Relaxed structures from a DFT study of these cases:
- a 2-atom Ir cluster on fluorinated α-Al2O3(0001), with 15.3 bridging F per nm²
- a single Ir adatom on fluorinated α-Al2O3(0001), with 15.3 bridging F per nm²
- a 3-atom Ir cluster on fluorinated α-Al2O3(0001), with 15.3 bridging F per nm²
- a 4-atom Ir cluster on fluorinated α-Al2O3(0001), with 15.3 bridging F per nm²
- a 5-atom Ir cluster on fluorinated α-Al2O3(0001), with 15.3 bridging F per nm²
- a 6-atom Ir cluster on fluorinated α-Al2O3(0001), with 15.3 bridging F per nm²

They can include metastable forms and reference structures, such as a clean host or a free molecule. Learned potentials proposed many of the starting structures, and made any amorphous part.

A slab (Al42F42Ir6O42), relaxed in r2SCAN+rVV10 with the first 28 atoms held:
132
Lattice="12.5758 0 0 -6.2879 10.891 0 0 0 24.8" pbc="T T F"
F 10.911 0.64 2
F 1.388 1.123 2
F 3.873 1.349 2
F 6.419 2.195 2
F 9.472 2.679 2
F -0.618 2.905 2
F 1.928 3.751 2
F 4.981 4.235 2
F 7.466 4.461 2
F -2.564 5.307 2
F 0.489 5.791 2
F 2.975 6.017 2
F 5.521 6.863 2
F -4.002 7.347 2
F -1.516 7.573 2
F 1.03 8.419 2
F 4.082 8.903 2
F 6.568 9.129 2
F -3.462 9.975 2
F -0.409 10.458 2
F 2.077 10.684 2
Al 5.39 1.037 2.824
Al 0.899 2.593 2.824
Al 8.984 4.149 2.824
Al 4.492 5.705 2.824
Al 0.001 7.261 2.824
Al -4.49 8.817 2.824
Al 3.594 10.373 2.824
Al 2.696 0.519 3.151
Al 10.78 2.075 3.151
Al 6.289 3.631 3.151
Al 1.797 5.186 3.151
Al -2.694 6.742 3.151
Al 5.391 8.298 3.15
Al 0.899 9.854 3.151
O 4.28 0.076 4.065
O 6.778 0.556 4.066
O 9.604 0.923 4.066
O -0.212 1.632 4.065
O 2.287 2.112 4.066
O 5.113 2.479 4.065
O 7.873 3.187 4.065
O 10.371 3.666 4.064
O 0.621 4.035 4.066
O 3.381 4.744 4.066
O 5.879 5.224 4.065
O 8.706 5.591 4.064
O -1.109 6.299 4.064
O 1.389 6.78 4.065
O 4.215 7.148 4.066
O 6.974 7.856 4.065
O -3.103 8.337 4.064
O -0.275 8.704 4.064
O 2.484 9.412 4.066
O 4.981 9.892 4.065
O -4.768 10.26 4.064
Al 0.001 0 4.877
Al 8.085 1.556 4.881
Al 3.594 3.112 4.88
Al -0.899 4.668 4.881
Al 7.187 6.224 4.883
Al 2.695 7.78 4.878
Al -1.795 9.334 4.882
Al 5.39 1.037 5.425
Al 0.899 2.594 5.425
Al 8.982 4.149 5.424
Al 4.493 5.705 5.425
Al 0.001 7.26 5.424
Al -4.49 8.816 5.424
Al 3.594 10.374 5.424
O 8.362 0.112 6.243
O 11.188 0.484 6.241
O 1.112 0.962 6.241
O 3.869 1.669 6.24
O 6.697 2.038 6.242
O 9.196 2.516 6.241
O -0.62 3.225 6.244
O 2.206 3.594 6.242
O 4.704 4.073 6.242
O 7.46 4.779 6.239
O -2.283 5.147 6.232
O 0.219 5.628 6.24
O 2.972 6.337 6.243
O 5.798 6.706 6.242
O 8.295 7.183 6.235
O -1.519 7.896 6.231
O 1.309 8.261 6.242
O 3.808 8.742 6.241
O 6.564 9.45 6.24
O -3.186 9.82 6.24
O -0.684 10.297 6.242
Al 2.696 0.519 7.157
Al 10.779 2.077 7.162
Al 6.289 3.632 7.164
Al 1.797 5.185 7.161
Al -2.695 6.74 7.153
Al 5.391 8.298 7.159
Al 0.898 9.855 7.161
Al 12.572 0.002 7.47
Al 8.085 1.557 7.476
Al 3.594 3.112 7.475
Al -0.9 4.671 7.479
Al 7.193 6.223 7.482
Al 2.698 7.78 7.471
Al -1.798 9.331 7.48
F 7.059 0.4 8.312
F 9.6 1.244 8.311
F -0.487 1.468 8.312
F 2.564 1.956 8.31
F 5.108 2.799 8.311
F 7.599 3.025 8.31
F -1.928 3.513 8.31
F 0.618 4.359 8.316
F 3.106 4.58 8.311
F 6.157 5.07 8.312
F 8.712 5.892 8.292
F -1.375 6.155 8.278
F 1.673 6.625 8.317
F 4.21 7.469 8.312
F 6.701 7.7 8.305
F -2.837 8.172 8.282
F -0.278 9.022 8.307
F 2.206 9.242 8.317
F 5.261 9.737 8.312
F -4.778 10.581 8.314
F -2.282 10.806 8.31
Ir 0.081 7.238 11.159
Ir -3.741 9.374 11.159
Ir 7.725 7.339 11.442
Ir -1.018 5.239 11.461
Ir -1.796 8.4 11.959
Ir -2.905 6.389 12.244

A slab (Al42F42Ir6O42), relaxed in r2SCAN+rVV10 with the first 28 atoms held:
132
Lattice="12.5758 0 0 -6.2879 10.891 0 0 0 24.8" pbc="T T F"
F 10.911 0.64 2
F 1.388 1.123 2
F 3.873 1.349 2
F 6.419 2.195 2
F 9.472 2.679 2
F -0.618 2.905 2
F 1.928 3.751 2
F 4.981 4.235 2
F 7.466 4.461 2
F -2.564 5.307 2
F 0.489 5.791 2
F 2.975 6.017 2
F 5.521 6.863 2
F -4.002 7.347 2
F -1.516 7.573 2
F 1.03 8.419 2
F 4.082 8.903 2
F 6.568 9.129 2
F -3.462 9.975 2
F -0.409 10.458 2
F 2.077 10.684 2
Al 5.39 1.037 2.824
Al 0.899 2.593 2.824
Al 8.984 4.149 2.824
Al 4.492 5.705 2.824
Al 0.001 7.261 2.824
Al -4.49 8.817 2.824
Al 3.594 10.373 2.824
Al 2.696 0.518 3.151
Al 10.78 2.075 3.151
Al 6.289 3.631 3.151
Al 1.797 5.186 3.151
Al -2.694 6.742 3.152
Al 5.391 8.299 3.151
Al 0.899 9.854 3.151
O 4.281 0.076 4.066
O 6.778 0.556 4.066
O 9.604 0.923 4.066
O -0.211 1.632 4.066
O 2.287 2.112 4.066
O 5.114 2.48 4.066
O 7.872 3.187 4.065
O 10.371 3.666 4.064
O 0.622 4.035 4.066
O 3.382 4.744 4.066
O 5.879 5.224 4.066
O 8.706 5.591 4.064
O -1.108 6.3 4.065
O 1.389 6.78 4.065
O 4.215 7.147 4.066
O 6.973 7.856 4.064
O -3.103 8.337 4.064
O -0.275 8.704 4.065
O 2.483 9.412 4.066
O 4.981 9.892 4.066
O -4.768 10.26 4.065
Al 0.001 0 4.881
Al 8.085 1.557 4.879
Al 3.594 3.111 4.88
Al -0.899 4.667 4.883
Al 7.188 6.225 4.882
Al 2.696 7.78 4.879
Al -1.795 9.335 4.881
Al 5.39 1.036 5.425
Al 0.898 2.593 5.425
Al 8.983 4.149 5.425
Al 4.494 5.706 5.425
Al 0.001 7.26 5.424
Al -4.491 8.819 5.424
Al 3.595 10.373 5.425
O 8.362 0.111 6.242
O 11.188 0.483 6.242
O 1.113 0.962 6.242
O 3.871 1.669 6.242
O 6.697 2.037 6.243
O 9.196 2.516 6.242
O -0.619 3.225 6.242
O 2.207 3.594 6.241
O 4.705 4.073 6.242
O 7.461 4.779 6.24
O -2.282 5.148 6.231
O 0.218 5.629 6.241
O 2.973 6.336 6.243
O 5.799 6.705 6.245
O 8.296 7.186 6.233
O -1.519 7.896 6.235
O 1.308 8.26 6.243
O 3.808 8.74 6.242
O 6.565 9.45 6.241
O -3.184 9.821 6.239
O -0.684 10.297 6.243
Al 2.695 0.518 7.163
Al 10.782 2.076 7.163
Al 6.288 3.632 7.159
Al 1.798 5.185 7.155
Al -2.695 6.745 7.153
Al 5.393 8.298 7.163
Al 0.898 9.853 7.161
Al 0.001 0 7.477
Al 8.086 1.553 7.474
Al 3.594 3.111 7.474
Al -0.901 4.673 7.482
Al 7.193 6.224 7.481
Al 2.698 7.781 7.473
Al -1.8 9.332 7.478
F 7.058 0.399 8.312
F 9.599 1.244 8.313
F -0.485 1.469 8.311
F 2.566 1.957 8.312
F 5.108 2.801 8.312
F 7.593 3.019 8.315
F -1.928 3.512 8.305
F 0.623 4.349 8.308
F 3.106 4.579 8.312
F 6.16 5.067 8.315
F 8.717 5.893 8.277
F -1.378 6.156 8.28
F 1.673 6.622 8.318
F 4.211 7.465 8.312
F 6.704 7.696 8.308
F -2.841 8.182 8.295
F -0.28 9.021 8.309
F 2.207 9.245 8.314
F 5.259 9.736 8.31
F -4.772 10.578 8.311
F -2.28 10.803 8.313
Ir 0.053 5.943 11.143
Ir 8.755 3.977 11.158
Ir 7.693 6.037 11.445
Ir -0.964 7.987 11.434
Ir -1.858 4.87 11.975
Ir -2.894 6.922 12.236

A slab (Al42F42Ir6O42, net moment 6 μB), relaxed in r2SCAN+rVV10 with the first 28 atoms held:
132
Lattice="12.5758 0 0 -6.2879 10.891 0 0 0 24.8" pbc="T T F"
F 10.911 0.64 2
F 1.388 1.123 2
F 3.873 1.349 2
F 6.419 2.195 2
F 9.472 2.679 2
F -0.618 2.905 2
F 1.928 3.751 2
F 4.981 4.235 2
F 7.466 4.461 2
F -2.564 5.307 2
F 0.489 5.791 2
F 2.975 6.017 2
F 5.521 6.863 2
F -4.002 7.347 2
F -1.516 7.573 2
F 1.03 8.419 2
F 4.082 8.903 2
F 6.568 9.129 2
F -3.462 9.975 2
F -0.409 10.458 2
F 2.077 10.684 2
Al 5.39 1.037 2.824
Al 0.899 2.593 2.824
Al 8.984 4.149 2.824
Al 4.492 5.705 2.824
Al 0.001 7.261 2.824
Al -4.49 8.817 2.824
Al 3.594 10.373 2.824
Al 6.289 3.63 3.15
Al 2.695 0.518 3.151
Al 10.78 2.074 3.151
Al 1.797 5.187 3.151
Al -2.694 6.742 3.151
Al 5.39 8.299 3.151
Al 0.899 9.853 3.151
O 4.28 0.075 4.065
O 6.778 0.556 4.064
O 9.605 0.924 4.064
O -0.21 1.632 4.065
O 2.287 2.113 4.066
O 5.114 2.48 4.065
O 7.872 3.188 4.067
O 10.371 3.668 4.065
O 0.623 4.035 4.067
O 3.382 4.743 4.065
O 5.88 5.223 4.065
O 8.705 5.59 4.066
O -1.11 6.299 4.064
O 1.389 6.78 4.065
O 4.215 7.147 4.066
O 6.974 7.856 4.064
O -3.103 8.336 4.064
O -0.277 8.703 4.065
O 2.483 9.412 4.064
O 4.982 9.893 4.064
O -4.768 10.26 4.065
Al 0.001 0.001 4.883
Al 8.087 1.554 4.88
Al 3.594 3.111 4.876
Al -0.899 4.668 4.881
Al 7.187 6.226 4.879
Al 2.695 7.781 4.885
Al -1.796 9.334 4.883
Al 5.39 1.031 5.422
Al 0.899 2.593 5.426
Al 8.983 4.149 5.426
Al 4.493 5.708 5.423
Al 0.001 7.263 5.424
Al -4.49 8.818 5.425
Al 3.594 10.373 5.425
O 8.362 0.113 6.24
O 11.189 0.484 6.24
O 1.114 0.963 6.242
O 3.87 1.668 6.239
O 6.698 2.033 6.235
O 9.196 2.517 6.242
O -0.62 3.225 6.241
O 2.21 3.597 6.247
O 4.706 4.075 6.243
O 7.459 4.781 6.248
O -2.286 5.149 6.241
O 0.21 5.628 6.236
O 2.972 6.333 6.24
O 5.802 6.702 6.241
O 8.303 7.183 6.236
O -1.519 7.892 6.241
O 1.309 8.26 6.242
O 3.807 8.74 6.238
O 6.565 9.452 6.237
O -3.183 9.817 6.241
O -0.684 10.294 6.24
Al 6.292 3.616 7.138
Al 1.789 5.193 7.148
Al 2.694 0.515 7.166
Al 10.781 2.074 7.165
Al -2.69 6.742 7.164
Al 5.391 8.303 7.16
Al 0.9 9.852 7.166
Al 0 0 7.48
Al 8.088 1.552 7.478
Al 3.596 3.102 7.47
Al -0.897 4.666 7.478
Al 7.194 6.237 7.474
Al 2.699 7.78 7.486
Al -1.795 9.335 7.479
F 7.053 0.403 8.307
F 9.601 1.243 8.311
F -0.484 1.471 8.309
F 2.566 1.959 8.31
F 5.116 2.796 8.299
F 7.595 3.031 8.3
F -1.926 3.512 8.31
F 0.626 4.352 8.303
F 3.123 4.589 8.316
F 6.144 5.068 8.314
F 8.701 5.906 8.308
F -1.381 6.136 8.309
F 1.657 6.619 8.297
F 4.223 7.451 8.287
F 6.716 7.712 8.289
F -2.826 8.178 8.308
F -0.28 9.02 8.309
F 2.212 9.252 8.309
F 5.254 9.737 8.305
F -4.772 10.577 8.309
F -2.281 10.806 8.308
Ir 5.851 5.053 10.779
Ir 3.468 5.027 10.852
Ir 5.823 7.324 11.687
Ir 3.525 7.315 11.752
Ir 5.901 5.356 13.132
Ir 3.551 5.345 13.197

A slab (Al42F42Ir6O42, net moment 8 μB), relaxed in r2SCAN+rVV10 with the first 28 atoms held:
132
Lattice="12.5758 0 0 -6.2879 10.891 0 0 0 24.8" pbc="T T F"
F 10.911 0.64 2
F 1.388 1.123 2
F 3.873 1.349 2
F 6.419 2.195 2
F 9.472 2.679 2
F -0.618 2.905 2
F 1.928 3.751 2
F 4.981 4.235 2
F 7.466 4.461 2
F -2.564 5.307 2
F 0.489 5.791 2
F 2.975 6.017 2
F 5.521 6.863 2
F -4.002 7.347 2
F -1.516 7.573 2
F 1.03 8.419 2
F 4.082 8.903 2
F 6.568 9.129 2
F -3.462 9.975 2
F -0.409 10.458 2
F 2.077 10.684 2
Al 5.39 1.037 2.824
Al 0.899 2.593 2.824
Al 8.984 4.149 2.824
Al 4.492 5.705 2.824
Al 0.001 7.261 2.824
Al -4.49 8.817 2.824
Al 3.594 10.373 2.824
Al 2.696 0.519 3.149
Al 10.78 2.074 3.149
Al 6.289 3.63 3.148
Al 1.798 5.186 3.148
Al -2.694 6.742 3.148
Al 5.39 8.298 3.148
Al 0.899 9.854 3.148
O 4.28 0.076 4.064
O 6.777 0.556 4.064
O 9.604 0.923 4.064
O -0.211 1.632 4.064
O 2.286 2.112 4.064
O 5.113 2.479 4.064
O 7.873 3.188 4.065
O 10.371 3.669 4.064
O 0.623 4.035 4.063
O 3.382 4.744 4.064
O 5.879 5.224 4.063
O 8.706 5.592 4.063
O -1.109 6.3 4.064
O 1.388 6.78 4.064
O 4.215 7.147 4.064
O 6.976 7.856 4.064
O -3.103 8.335 4.065
O -0.276 8.703 4.064
O 2.484 9.412 4.064
O 4.981 9.892 4.064
O -4.768 10.258 4.065
Al 0 0 4.88
Al 8.085 1.556 4.882
Al 3.593 3.112 4.88
Al -0.896 4.667 4.879
Al 7.186 6.223 4.874
Al 2.696 7.78 4.88
Al -1.795 9.336 4.88
Al 5.39 1.036 5.423
Al 0.9 2.592 5.423
Al 8.983 4.148 5.423
Al 4.491 5.705 5.423
Al 0.003 7.261 5.422
Al -4.491 8.818 5.423
Al 3.593 10.373 5.424
O 8.362 0.114 6.242
O 11.189 0.482 6.239
O 1.113 0.961 6.24
O 3.87 1.668 6.24
O 6.697 2.036 6.237
O 9.197 2.516 6.238
O -0.62 3.225 6.237
O 2.206 3.594 6.24
O 4.704 4.072 6.237
O 7.463 4.783 6.238
O -2.287 5.151 6.239
O 0.214 5.629 6.24
O 2.972 6.337 6.24
O 5.798 6.709 6.236
O 8.299 7.184 6.242
O -1.517 7.893 6.238
O 1.308 8.262 6.24
O 3.807 8.741 6.24
O 6.566 9.448 6.24
O -3.184 9.816 6.241
O -0.685 10.296 6.24
Al -2.688 6.746 7.148
Al 2.696 0.519 7.164
Al 10.78 2.073 7.16
Al 6.287 3.626 7.156
Al 1.798 5.186 7.163
Al 5.388 8.301 7.163
Al 0.899 9.855 7.165
Al 0.001 0.001 7.475
Al 8.085 1.558 7.48
Al 3.594 3.111 7.475
Al -0.896 4.667 7.473
Al 7.177 6.226 7.465
Al 2.695 7.779 7.476
Al -1.796 9.336 7.475
F 7.055 0.402 8.31
F 9.602 1.243 8.309
F -0.485 1.47 8.307
F 2.565 1.957 8.309
F 5.11 2.798 8.306
F 7.602 3.036 8.294
F -1.929 3.512 8.298
F 0.616 4.354 8.309
F 3.109 4.58 8.309
F 6.143 5.073 8.296
F 8.698 5.907 8.312
F -1.388 6.137 8.307
F 1.667 6.624 8.309
F 4.211 7.466 8.308
F 6.702 7.692 8.308
F -2.825 8.175 8.306
F -0.282 9.021 8.309
F 2.209 9.248 8.31
F 5.26 9.737 8.309
F -4.773 10.577 8.309
F -2.283 10.802 8.31
Ir 9.044 5.413 11.019
Ir 6.843 4.7 11.421
Ir 9.854 3.194 11.62
Ir 7.711 2.478 11.989
Ir 9.588 4.972 13.294
Ir 7.417 4.281 13.701

A slab (Al42F42Ir6O42), relaxed in r2SCAN+rVV10 with the first 28 atoms held:
132
Lattice="12.5758 0 0 -6.2879 10.891 0 0 0 24.8" pbc="T T F"
F 10.911 0.64 2
F 1.388 1.123 2
F 3.873 1.349 2
F 6.419 2.195 2
F 9.472 2.679 2
F -0.618 2.905 2
F 1.928 3.751 2
F 4.981 4.235 2
F 7.466 4.461 2
F -2.564 5.307 2
F 0.489 5.791 2
F 2.975 6.017 2
F 5.521 6.863 2
F -4.002 7.347 2
F -1.516 7.573 2
F 1.03 8.419 2
F 4.082 8.903 2
F 6.568 9.129 2
F -3.462 9.975 2
F -0.409 10.458 2
F 2.077 10.684 2
Al 5.39 1.037 2.824
Al 0.899 2.593 2.824
Al 8.984 4.149 2.824
Al 4.492 5.705 2.824
Al 0.001 7.261 2.824
Al -4.49 8.817 2.824
Al 3.594 10.373 2.824
Al 2.695 0.519 3.152
Al 10.78 2.075 3.152
Al 6.289 3.63 3.152
Al 1.797 5.186 3.152
Al -2.694 6.742 3.152
Al 5.39 8.298 3.152
Al 0.9 9.854 3.152
O 4.28 0.076 4.066
O 6.777 0.556 4.066
O 9.605 0.925 4.066
O -0.211 1.632 4.066
O 2.287 2.111 4.065
O 5.113 2.479 4.066
O 7.873 3.188 4.066
O 10.371 3.668 4.066
O 0.622 4.035 4.065
O 3.382 4.743 4.064
O 5.88 5.223 4.066
O 8.707 5.592 4.067
O -1.111 6.3 4.066
O 1.388 6.78 4.065
O 4.216 7.147 4.065
O 6.976 7.856 4.066
O -3.103 8.335 4.066
O -0.277 8.703 4.066
O 2.483 9.412 4.065
O 4.982 9.892 4.065
O -4.767 10.259 4.066
Al 0 0 4.882
Al 8.085 1.556 4.882
Al 3.593 3.112 4.88
Al -0.897 4.668 4.881
Al 7.186 6.223 4.88
Al 2.697 7.779 4.883
Al -1.795 9.335 4.879
Al 5.39 1.038 5.426
Al 0.898 2.592 5.425
Al 8.984 4.149 5.427
Al 4.492 5.705 5.425
Al 0.002 7.261 5.425
Al -4.491 8.817 5.425
Al 3.593 10.373 5.425
O 8.361 0.116 6.239
O 11.188 0.481 6.242
O 1.112 0.96 6.243
O 3.871 1.667 6.244
O 6.696 2.039 6.243
O 9.197 2.518 6.243
O -0.623 3.223 6.241
O 2.207 3.592 6.236
O 4.707 4.073 6.242
O 7.464 4.78 6.245
O -2.286 5.151 6.245
O 0.212 5.627 6.24
O 2.971 6.337 6.234
O 5.803 6.704 6.24
O 8.3 7.186 6.244
O -1.519 7.891 6.244
O 1.306 8.264 6.24
O 3.807 8.741 6.238
O 6.566 9.447 6.242
O -3.184 9.817 6.243
O -0.684 10.296 6.243
Al 2.694 0.519 7.165
Al 10.78 2.074 7.165
Al 6.288 3.63 7.163
Al 1.798 5.186 7.158
Al -2.694 6.742 7.162
Al 5.389 8.298 7.157
Al 0.902 9.855 7.159
Al -0.001 -0.001 7.478
Al 8.085 1.556 7.478
Al 3.592 3.11 7.476
Al -0.895 4.664 7.477
Al 7.188 6.224 7.475
Al 2.695 7.78 7.481
Al -1.798 9.337 7.473
F 7.053 0.401 8.31
F 9.599 1.242 8.311
F -0.486 1.468 8.311
F 2.564 1.957 8.312
F 5.107 2.803 8.315
F 7.597 3.025 8.313
F -1.927 3.513 8.312
F 0.621 4.343 8.302
F 3.11 4.583 8.297
F 6.16 5.07 8.318
F 8.702 5.912 8.314
F -1.382 6.134 8.318
F 1.659 6.623 8.292
F 4.218 7.449 8.286
F 6.7 7.689 8.317
F -2.818 8.179 8.316
F -0.284 9.023 8.315
F 2.22 9.261 8.296
F 5.259 9.732 8.31
F -4.773 10.575 8.311
F -2.282 10.802 8.313
Ir 0.234 6.236 11.223
Ir 4.29 5.297 11.311
Ir 0.792 8.527 11.305
Ir 4.832 7.564 11.453
Ir 2.227 5.72 12.242
Ir 2.764 8.005 12.366

A slab (Al42F42Ir6O42, net moment 2 μB), relaxed in r2SCAN+rVV10 with the first 28 atoms held:
132
Lattice="12.5758 0 0 -6.2879 10.891 0 0 0 24.8" pbc="T T F"
F 10.911 0.64 2
F 1.388 1.123 2
F 3.873 1.349 2
F 6.419 2.195 2
F 9.472 2.679 2
F -0.618 2.905 2
F 1.928 3.751 2
F 4.981 4.235 2
F 7.466 4.461 2
F -2.564 5.307 2
F 0.489 5.791 2
F 2.975 6.017 2
F 5.521 6.863 2
F -4.002 7.347 2
F -1.516 7.573 2
F 1.03 8.419 2
F 4.082 8.903 2
F 6.568 9.129 2
F -3.462 9.975 2
F -0.409 10.458 2
F 2.077 10.684 2
Al 5.39 1.037 2.824
Al 0.899 2.593 2.824
Al 8.984 4.149 2.824
Al 4.492 5.705 2.824
Al 0.001 7.261 2.824
Al -4.49 8.817 2.824
Al 3.594 10.373 2.824
Al 2.696 0.519 3.152
Al 10.78 2.075 3.152
Al 6.289 3.63 3.152
Al 1.798 5.186 3.152
Al -2.694 6.742 3.152
Al 5.391 8.298 3.152
Al 0.899 9.854 3.152
O 4.28 0.076 4.065
O 6.779 0.556 4.065
O 9.605 0.924 4.066
O -0.213 1.633 4.065
O 2.286 2.113 4.065
O 5.115 2.48 4.064
O 7.874 3.188 4.066
O 10.371 3.668 4.066
O 0.621 4.036 4.066
O 3.382 4.744 4.066
O 5.88 5.224 4.066
O 8.707 5.591 4.066
O -1.11 6.3 4.066
O 1.388 6.779 4.066
O 4.215 7.148 4.066
O 6.975 7.855 4.065
O -3.103 8.334 4.065
O -0.276 8.702 4.066
O 2.483 9.411 4.066
O 4.981 9.892 4.066
O -4.768 10.258 4.064
Al 0.001 0.001 4.881
Al 8.085 1.556 4.882
Al 3.595 3.111 4.883
Al -0.898 4.668 4.88
Al 7.187 6.223 4.881
Al 2.696 7.779 4.881
Al -1.797 9.335 4.882
Al 5.391 1.037 5.425
Al 0.9 2.594 5.425
Al 8.983 4.149 5.425
Al 4.493 5.704 5.426
Al 0 7.263 5.426
Al -4.492 8.816 5.424
Al 3.594 10.373 5.426
O 8.363 0.113 6.243
O 11.188 0.482 6.244
O 1.107 0.959 6.233
O 3.87 1.673 6.231
O 6.7 2.038 6.241
O 9.198 2.518 6.243
O -0.62 3.225 6.244
O 2.205 3.598 6.241
O 4.706 4.074 6.244
O 7.464 4.781 6.243
O -2.286 5.15 6.243
O 0.213 5.629 6.244
O 2.972 6.338 6.241
O 5.799 6.706 6.243
O 8.299 7.184 6.243
O -1.519 7.892 6.245
O 1.307 8.262 6.243
O 3.807 8.74 6.243
O 6.562 9.446 6.239
O -3.183 9.814 6.235
O -0.681 10.294 6.239
Al 2.693 0.519 7.15
Al 10.78 2.074 7.162
Al 6.289 3.629 7.162
Al 1.798 5.188 7.157
Al -2.694 6.743 7.16
Al 5.391 8.298 7.164
Al 0.899 9.855 7.163
Al 8.085 1.556 7.478
Al 3.595 3.107 7.483
Al -0.898 4.668 7.475
Al 7.186 6.223 7.477
Al 2.696 7.781 7.476
Al -1.797 9.344 7.479
Al -6.286 10.889 7.477
F 7.057 0.4 8.311
F 9.601 1.244 8.313
F -0.484 1.468 8.313
F 2.542 1.955 8.275
F 5.115 2.791 8.304
F 7.602 3.026 8.31
F -1.921 3.512 8.316
F 0.617 4.357 8.319
F 3.109 4.586 8.31
F 6.158 5.068 8.314
F 8.702 5.914 8.314
F -1.384 6.136 8.313
F 1.667 6.624 8.312
F 4.21 7.464 8.312
F 6.702 7.691 8.313
F -2.822 8.181 8.314
F -0.283 9.021 8.315
F 2.208 9.246 8.313
F 5.26 9.735 8.312
F -4.768 10.568 8.293
F -2.275 10.828 8.278
Ir 1.184 2.43 11.162
Ir 3.324 3.311 11.304
Ir -3.52 9.39 11.261
Ir -1.336 10.274 11.415
Ir 1.911 0.452 12.127
Ir 4.093 1.345 12.261

A slab (Al42F42Ir6O42, net moment 6 μB), relaxed in r2SCAN+rVV10 with the first 28 atoms held:
132
Lattice="12.5758 0 0 -6.2879 10.891 0 0 0 24.8" pbc="T T F"
F 10.911 0.64 2
F 1.388 1.123 2
F 3.873 1.349 2
F 6.419 2.195 2
F 9.472 2.679 2
F -0.618 2.905 2
F 1.928 3.751 2
F 4.981 4.235 2
F 7.466 4.461 2
F -2.564 5.307 2
F 0.489 5.791 2
F 2.975 6.017 2
F 5.521 6.863 2
F -4.002 7.347 2
F -1.516 7.573 2
F 1.03 8.419 2
F 4.082 8.903 2
F 6.568 9.129 2
F -3.462 9.975 2
F -0.409 10.458 2
F 2.077 10.684 2
Al 5.39 1.037 2.824
Al 0.899 2.593 2.824
Al 8.984 4.149 2.824
Al 4.492 5.705 2.824
Al 0.001 7.261 2.824
Al -4.49 8.817 2.824
Al 3.594 10.373 2.824
Al 2.695 0.519 3.152
Al 10.781 2.075 3.152
Al 6.288 3.631 3.152
Al 1.797 5.186 3.152
Al -2.694 6.742 3.153
Al 5.391 8.298 3.152
Al 0.899 9.853 3.151
O 4.279 0.076 4.065
O 6.778 0.555 4.065
O 9.604 0.924 4.066
O -0.211 1.631 4.066
O 2.287 2.112 4.066
O 5.113 2.48 4.066
O 7.874 3.187 4.067
O 10.371 3.667 4.067
O 0.622 4.036 4.064
O 3.382 4.744 4.065
O 5.88 5.223 4.065
O 8.706 5.59 4.066
O -1.11 6.3 4.066
O 1.388 6.781 4.067
O 4.215 7.147 4.065
O 6.975 7.855 4.065
O -3.103 8.335 4.065
O -0.276 8.704 4.068
O 2.482 9.412 4.067
O 4.981 9.892 4.066
O -4.767 10.259 4.065
Al 8.084 1.555 4.875
Al 3.593 3.113 4.883
Al -0.896 4.669 4.881
Al 7.187 6.224 4.883
Al 2.697 7.779 4.88
Al -1.798 9.335 4.882
Al -6.285 10.89 4.886
Al 5.385 1.041 5.423
Al 0.902 2.592 5.424
Al 8.983 4.15 5.427
Al 4.493 5.704 5.426
Al 0 7.261 5.427
Al -4.491 8.816 5.426
Al 3.596 10.37 5.423
O 8.362 0.112 6.244
O 11.185 0.484 6.24
O 1.111 0.96 6.242
O 3.868 1.669 6.241
O 6.696 2.039 6.239
O 9.198 2.512 6.248
O -0.619 3.229 6.235
O 2.205 3.594 6.241
O 4.704 4.073 6.242
O 7.464 4.778 6.243
O -2.285 5.149 6.242
O 0.214 5.63 6.243
O 2.968 6.334 6.238
O 5.802 6.704 6.237
O 8.3 7.184 6.241
O -1.519 7.893 6.243
O 1.309 8.265 6.25
O 3.802 8.739 6.241
O 6.565 9.449 6.238
O -3.184 9.817 6.242
O -0.688 10.298 6.237
Al 10.793 2.08 7.143
Al 0.885 9.857 7.142
Al 2.693 0.518 7.166
Al 6.286 3.635 7.166
Al 1.795 5.184 7.165
Al -2.695 6.742 7.166
Al 5.394 8.296 7.161
Al 8.072 1.56 7.469
Al 3.592 3.111 7.48
Al -0.899 4.669 7.479
Al 7.188 6.225 7.481
Al 2.704 7.767 7.477
Al -1.8 9.335 7.48
Al 6.287 10.888 7.489
F 7.051 0.397 8.301
F 9.597 1.227 8.321
F -0.484 1.483 8.293
F 2.562 1.956 8.31
F 5.109 2.797 8.308
F 7.601 3.022 8.311
F -1.933 3.505 8.302
F 0.615 4.352 8.309
F 3.106 4.582 8.309
F 6.157 5.069 8.31
F 8.703 5.907 8.31
F -1.384 6.136 8.312
F 1.664 6.627 8.31
F 4.219 7.444 8.291
F 6.705 7.697 8.306
F -2.825 8.179 8.312
F -0.275 9.023 8.304
F 2.216 9.258 8.319
F 5.24 9.732 8.286
F -4.771 10.574 8.31
F -2.28 10.806 8.309
Ir 9.801 0.79 10.806
Ir 2.434 9.556 10.822
Ir 4.494 8.555 11.687
Ir 5.547 10.597 11.671
Ir 10.122 0.629 13.147
Ir 2.758 9.43 13.168
